Computed values

We ran RPBE//r²SCAN+rVV10 on the etch step (*N)SiF3 + H(g) → *N• + SiHF3(g) (H• breaking the last Si-N back bond, from the Si side; once the site has reacted with 2 HF) on amorphous Si3N4 with 4.3 F and 4.3 NH per nm² (at a site with one Si that starts bonded to F at 1.57, F at 1.58, F at 1.58 and N at 1.67 Å, whose 1.67 Å bond breaks, 1.16 nm² cell) (remark: r2SCAN+rVV10 missed its lab check on barriers; any barrier to the etchant's arrival is left out; its edge-sharing tetrahedra may be unusually reactive; no saddle was found; one patch of a glass that a learned potential made; one site of one small amorphous model; semilocal DFT tends to lower or remove radicals' barriers; the surface is metastable, as it has a lower form) and found that its activation barrier (from the adsorbed state) is 0.17 eV and its overall barrier (largest rise from any state to a later one, desorption included) is 0.34 eV.
When the etch step (*O)2SiF2 + HF(g) + H2O(g) → (*O)SiF3 + *OH + H2O(g) (HF breaking the Si-O back bond, with H2O as the proton's relay; once the site has reacted with 2 HF) on bare α-quartz SiO$_{2}$(0001) reconstructed into surface Si–O–Si bridges (1.44 nm² surface cell) is calculated with RPBE//r²SCAN+rVV10 (remark: r2SCAN+rVV10 missed its lab check on barriers), the activation barrier (from the adsorbed state) is 0.66 eV, the transition-state energy (relative to the separated reactants) is 0.40 eV and the reverse barrier (from the adsorbed products) is 0.74 eV.
We ran HSE06-D3(BJ)//r²SCAN+rVV10 on the etch step (*Ge)Ge(OH)3 + H2O(g) → *GeH + Ge(OH)4(g) (H2O breaking the last Ge-Ge back bond; once the site has reacted with 2 H2O) on Ge(111), with one H on each top Ge atom (1.25 nm² cell) (remark: r2SCAN+rVV10 missed its lab check on barriers) and found that its activation barrier (from the adsorbed state) is 1.63 eV and its transition-state energy (relative to the separated reactants) is 1.16 eV.